a shorted capacitor of polar (Pca21) Hf0.5Zr0.5O2 (001) between Si-ended CoSi2(001) electrodes, 8 cation planes thick, ordered alloy, fluorite-type CoSi2 strained to fit the film, abrupt single-domain model, polarization counted from cubic fluorite, with 1/2 F added for each outermost cation at its top interface, polarized toward the top interface, at the interface that the polarization points away from / r2SCAN+rVV10 (remark: not checked against measurements; the electrode is strained by up to 5.1%) / areal density of contacts from the film's Hf to the electrode's Si: 11.4 per nm² / shortest length of contacts from the film's Hf to the electrode's Si: 3.20 Å / mean length of contacts from the film's Hf to the electrode's Si: 3.32 Å